Simulation summary

NaSrSeCl (R3m) by HSE06+BSE => index of refraction n at a wavelength of 589 nm accounting for electron-hole attraction 2.150